{"compound": "Mo2 Se5 Te3 V1 W1", "space_group": "Pm", "method": "r²SCAN+D3(BJ)", "volume [Å^3/atom]": 22}
{"compound": "1T-VSe₂", "space_group": "P3̄m1", "system": "N on the Se site, 1 of 18 replaced", "method": "r²SCAN+D3(BJ)", "density of states within about 0.4 eV of the Fermi energy [states/eV per atom]": 0.501, "degree of spin polarisation around EF [%]": 73.70, "net spin magnetisation per cell [μB]": 8.881, "highest spin magnetic moment among all atomic sites [μB]": 1.405}
{"compound": "intermetallic Ag₂La₄HgSn", "space_group": "Pmmm", "system": "Pb on the Sn site, 1 of 4 replaced", "method": "HISS", "density of states within about 0.4 eV of the Fermi energy [states/eV per atom]": 0.719}
{"compound": "Y4SeS3Te2", "space_group": "C2", "method": "DFT-PBEsol", "volume [Å^3/atom]": 30}
{"compound": "chromium molybdenum vanadium nitride (Cr₂MoVN₄)", "space_group": "P6̄m2", "system": "Al on the Cr site, 12.5% Al doping", "method": "DFT-r2SCAN", "remark": "doubtful: the cells may be in different spin or electronic states, so their differences needn't come from the stated change", "lattice parameter a [Å]": 2.843, "unit-cell parameter c [Å]": 10.43, "average nearest-neighbor distance at the 6-coordinate dopant site [Å]": 2.038, "volume change per atom [%]": 5.035}
{"compound": "francium copper fluoride (Fr₂CuF₅)", "space_group": "P4/mmm", "system": "O on the F site (5-fold site), 10% O doping", "method": "DFT-PBEsol", "remark": "doubtful: the cells may differ in a second way, such as a distortion that only some of them made, so their differences needn't come from the stated change", "density of states within about 0.4 eV of the Fermi energy [states/eV per atom]": 0.336, "degree of spin polarisation around EF [%]": -0.98, "net spin magnetisation per cell [μB]": 2.594, "highest spin magnetic moment among all atomic sites [μB]": 0.980}
{"compound": "sodium palladium oxide (Na₂Pd₃O₄)", "space_group": "Immm", "system": "Cu on the Pd site (site 2 of 2), 1 of 12 replaced", "method": "DFT-PBEsol", "net spin magnetisation per cell [μB]": 0.987, "highest spin magnetic moment among all atomic sites [μB]": 0.479}
{"compound": "intermetallic Fe₄Pt₃Ni₅", "space_group": "P4/mmm", "system": "neutral Pt vacancy (next to 8 Fe and 4 Ni), 48-atom simulation cell, with respect to the elemental phases", "method": "DFT-r2SCAN", "energy of formation [eV]": 3.0}